Simulation summary

V_O in an amorphous-Al2O3 stack between TiN(001) electrodes, in amorphous Al2O3, 5.3 Å from the outermost electrode layer at interface 2, site with 3 Al nearest neighbours, areal density 8.6×10¹³ cm⁻² by LAK (remark: one site in one model; not checked against measurements) → ΔE for O scavenging from this site into an inner N site of the electrode, displaced N towards or into the interface (negative if favourable) 5.57 eV